DFT results

NiGa2O4 (nickel gallate) (Cm, no. 8) by r2SCAN+U → net spin moment 0.0 Bohr magnetons per atom
Fe2IrSi (P4mm, no. 99) by DFT-r2SCAN → volume per atom 12 Å³ per atom
SrCaZnSbP (Cmc2_1, no. 36) by r2SCAN+rVV10 → hull distance 55 meV per atom, cohesive energy 3.47 eV per atom, volumetric mass density 4.24 g cm⁻³, ΔE_f with SOC -1.036 eV per atom
Sc2Ag3Sn3 (Pmmm) by DFT-r2SCAN → imaginary part of the interband dielectric function at 0.5 eV 67, imaginary part of the interband dielectric function at 0.75 eV 54, imaginary part of the interband dielectric function at 1 eV 38, imaginary part of the interband dielectric function at 1.25 eV 35, imaginary part of the interband dielectric function at 1.5 eV 32, imaginary part of the interband dielectric function at 2 eV 24
K5Pu3O12 (P-62m, no. 189) by r2SCAN+U → size of the spin moment per plutonium atom with spin-orbit interaction included 1.51 μB, net spin moment μ_S from a spin-orbit calculation 4.67 μB per formula unit
Zn2ScSbO6 (R3, no. 146) by DFT-r2SCAN → effective mass of conduction electrons within the a–b plane 0.34 m₀, electron effective mass along [001] 0.38 m₀
Sc2HfTe4 (C2/m, no. 12) by r2SCAN+rVV10 → imaginary part of the interband dielectric function at 3 eV 9.6, imaginary part of the interband dielectric function at 5 eV 8.1
NiRhF6 (P312, no. 149) by DFT-HSE06 → largest absolute integrated magnetization in any Ni atomic sphere 1.77 μB, largest absolute integrated magnetization in any Rh atomic sphere 0.64 μB
TiRu4Sn3 (I4/mmm, no. 139) by DFT-r2SCAN → imaginary part of the interband dielectric function at 0.5 eV 27, imaginary part of the interband dielectric function at 0.75 eV 20, imaginary part of the interband dielectric function at 1 eV 16, imaginary part of the interband dielectric function at 1.25 eV 16, imaginary part of the interband dielectric function at 1.5 eV 16, imaginary part of the interband dielectric function at 2 eV 20
NdCd (Pm-3m, no. 221) by DFT-r2SCAN → CIE 1976 lightness 77, redness (a*) 0.00, CIELAB yellow-blue coordinate b* 5, CIE 1976 a,b chroma 5
RbKZn2BiAs (P3m1) by r2SCAN+rVV10 → ΔH_f -0.4 eV per atom
Sc5IrAg4 (P4/mmm) by DFT-r2SCAN → Sc 3d orbital occupancy per atom 1.8, Sc 3d-band center vs. E_F (occupied states) -2.07 eV, Ir 5d orbital occupancy per atom 8.2, Ir 5d-band center vs. E_F (occupied states) -3.08 eV, Ag 4d orbital occupancy per atom 9.7, Ag 4d-band center vs. E_F (occupied states) -5.38 eV
Y2Pd3CuAl4 (P-4m2, no. 115) by DFT-r2SCAN → ratio of absorption cross-section to particle volume for a small sphere suspended in water at wavelengths of 400 to 700 nm 36 μm²/μm³, ratio of absorption cross-section to particle volume for a small sphere suspended in water at wavelengths of 700 to 1350 nm 4.1 μm²/μm³
Y5Co2Sb (Fmmm, no. 69), 121Sb Mössbauer resonance by DFT-r2SCAN → Sb isomer shift δ (vs. InSb) 1.70 mm/s, electric quadrupole interaction parameter eQV_zz for antimony 1.61 mm/s, EFG V_zz (Sb) -3.67 ×10²¹ V/m², asymmetry parameter η of the Sb EFG tensor 0.27
La2MgIr3Al4 (P-4m2, no. 115) by DFT-r2SCAN → bare plasma frequency ω_pl 3.67 eV, root-mean-square Fermi velocity 3.67 ×10⁵ m/s, figure of merit ρ_0λ 14.4 ×10⁻¹⁶ Ω m², ħω_p,min 2.07 eV, ħω_p (max) 4.25 eV, ρλ along the most favorable axis 11.1 ×10⁻¹⁶ Ω m²
Ca4Rh2Zn3 (C2/m, no. 12) by DFT-r2SCAN → resistivity–mean free path product along the worst axis 30.3 ×10⁻¹⁶ Ω m²
TbNi2B2 (C2/c) by DFT-r2SCAN → average Bader volume of Tb 15.6 Å^3, average Bader volume of Ni 12.8 Å^3, average Bader volume of B 9.5 Å^3
ordered Rb0.25K0.75F (Cmmm, no. 65) by DFT-HSE06 → calculated bandgap 8.0 eV
Ta2NbRu (P4/mmm, no. 123) by DFT-r2SCAN → reflectance at 450 nm 63 %, reflectance at 550 nm 65 %, reflectance at 633 nm 64 %, reflectance at 650 nm 63 %
ScCuIn (P-6m2) by DFT-r2SCAN → In 5p orbital occupancy per atom 2.8, In 5p-band center vs. E_F (occupied states) -2.56 eV
Ba3YMo2O9 (Cm, no. 8) by r2SCAN+U → Curie-Weiss temperature θ_CW 11 K
Mg2Ir2In (Immm, no. 71) by DFT-r2SCAN → unscreened Drude ħω_p 3.98 eV, minimum principal-axis bare plasma energy ħω_p,min 2.55 eV, ħω of the lowest plasmon 15.12 eV, −ε′/ε″ (633 nm) 0.07, percentage of solar radiation absorbed by an opaque slab 46 %, daylight transmission at 10 nm thickness 27 %
La2Y (P-3m1, no. 164) by DFT-r2SCAN → second-order elastic constant C11 57.4 GPa, second-order elastic constant C12 16.3 GPa, second-order elastic constant C13 6.3 GPa, second-order elastic constant C33 64.8 GPa, second-order elastic constant C44 17.7 GPa, second-order elastic constant C14 -9.2 GPa
Na6PdAu2 (R-3m, no. 166) by DFT-r2SCAN → EFG V_zz (Pd) -4.27 ×10²¹ V/m², asymmetry parameter η of the Pd EFG tensor 0.00, Pd quadrupolar coupling magnitude 68.2 MHz, highest Pd NQR frequency 20.5 MHz